Simulation summary

When C16H14CuN8 (P21/c) is calculated with r2SCAN+rVV10, the cell volume per atom is 9.0 Å3/atom. When SrRhSi2 (Cmcm) is calculated with DFT-r2SCAN, the cell volume per atom is 20.0 Å3/atom. When BaSrPd2Al4 (Amm2) is calculated with DFT-r2SCAN, the cell volume per atom is 23.7 Å3/atom. When Pb2OsO5 (Immm) is calculated with DFT-r2SCAN, the cell volume per atom is 14.3 Å3/atom.